DFT results

- monoclinic Ba2Ge2Se3Te3 (space group No. 8): DFT (LDA) average nearest-neighbor distance at the 6-coordinate Ba site 3.304 Å